Simulation summary

formula	method	remark	log10 of the forward rate coefficient in s⁻¹ per surface site at 200 °C, for unit coverages of the reactants	log10 of the forward rate coefficient in s⁻¹ per surface site at 300 °C, for unit coverages of the reactants	log10 of the forward rate coefficient in s⁻¹ per surface site at 400 °C, for unit coverages of the reactants	log₁₀(k_−1/s⁻¹), reverse step, per site with θ = 1 for each reacting adsorbate, T = 300 °C
reaction Hf(CH3O)(MeCp)2(CH3)* + H* → Hf(MeCp)2(CH3)* + CH3OH* on Si-terminated HfSi(210) (axes b < c < a)	harmonic transition-state theory on r2SCAN+rVV10//rev-vdW-DF2	the same calculation in rev-vdW-DF2 missed its lab check on barriers	-5.2	-2.0	0.3	0.9